Compound & Space group & Case & Functional & Result \\
\hline
ordered Hg0.6Zn0.4Se0.4Te0.6 & R3m, No. 160 & - & Stillinger-Weber (force field) & bulk modulus 50 GPa \\
HfO8Ti2W & Cmm2, No. 35 & - & DFT (PBE) & computed band-gap energy 0.00 eV \\
4H-SiC & P63mc & -1.5% biaxial strain in the (10-10) plane, other dimensions held & DFT (PBEsol) & average in-plane normal stress (+ tensile, − compressive) -9.243 GPa \\
Al2CS & P3m1, No. 156 & (11-20) plane strained biaxially by -2.4% & MACE-MPA-0 (machine-learned potential) & strain energy 11.72 meV atom⁻¹; average in-plane normal stress (+ tensile, − compressive) -5.067 GPa \\